Simulation summary

| formula | case | theory | remark | result |
|---|---|---|---|---|
| cyclo[CH2CH2CH2CH2CH2CH2]* + * → cyclo[CH2CH2CH2CH2CH2CH]* + H* over Ru(0001) | - | RPBE//rev-vdW-DF2 | not checked against measurements | reaction energy (each species adsorbed separately) 0.28 eV |
| α-cristobalite SiO2(101) with single silanols (one OH per surface Si) at 4.9 per nm² | reaction O-Hf(NEt2)3* → O-HfH(NEt2)2* + EtN=CHMe (β-hydride elimination; following O-H* + Hf(NEt2)4 → O-Hf(NEt2)3* + HNEt2; the grafted Hf is bonded to one O and one OH of the surface), 1.63 nm² cell | transition-state theory on r2SCAN+rVV10 | not checked against measurements; the products lie above the transition state | log10 of the rate constant of crossing the barrier in s⁻¹ (100 °C) -10.6; log10 of the rate constant of crossing the barrier in s⁻¹ (200 °C) -5.7; log10 of the rate constant of crossing the barrier in s⁻¹ (300 °C) -2.5; log10 of the rate constant of crossing the barrier in s⁻¹ (400 °C) -0.2 |
| amorphous InGaZnO4 | In atom (neighbours O at 1.99, 2.12 and 2.20 Å; H at 1.81 Å; nearest metal Ga at 3.17 Å; 1.81 Å from the defect) at an O vacancy holding one H (charge +1; as H on metal; the missing O was bonded to 3 In and 1 Zn; nearest metals In at 2.1 Å, In at 2.3 Å, In at 2.4 Å, Zn at 2.4 Å and Zn at 3.0 Å) | r2SCAN ΔSCF | not checked against measurements; a learned potential made the glass; without the cell's charged background, about 0.2 eV higher per unit of positive charge | core-level In 3d binding-energy shift (relative to its element's mean in the defect-free film) 0.11 eV |
| unsupported 6-cation-layer (001) slab cleaved from ferroelectric o-HfO2 (Pca21) | polar axis c, with 1 × (Cl⁻ added on the positive face and H⁺ added on the negative face) per 26 Å² cell | r2SCAN+rVV10 | not checked against measurements; sensitive to the arrangement of H | vacuum level at the polarization's positive face minus that at its negative face 0.38 eV |
| non-crystalline Al2O3 with 7.2 surface OH groups per square nanometer | reaction O-H* + SiMe2(C2H4CF3)(NMe2) → O-SiMe2(C2H4CF3)* + HNMe2 (SiMe2(C2H4CF3)(NMe2) = (dimethylamino)dimethyl(3,3,3-trifluoropropyl)silane), 1.11 nm² cell | HSE06-D3(BJ)//r2SCAN+rVV10 | not checked against measurements; one patch of a glass that a learned potential made; the gaseous product is hardly bound there; the slab has a lower form | reaction energy (from the separated reactants to the adsorbed products) -0.56 eV |
| silicon (100) surface in the 2×1 reconstruction with one hydrogen atom at each end of every dimer | etch step (*Si)2(*SiH)SiF + HF(g) → (*Si)(*SiH)SiF2 + *SiH (HF breaking the Si-Si back bond; doped with As; As in place of a subsurface Si, two bonds from the site), 1.18 nm² cell | HSE06-D3(BJ)//r2SCAN+rVV10 | not checked against measurements; a state is metallic, and so sensitive to the k-mesh; its electronic state is in doubt | adsorption energy before reaction (negative if bound) -0.33 eV; reaction energy (from the separated reactants to the product, at the best site found) -0.60 eV |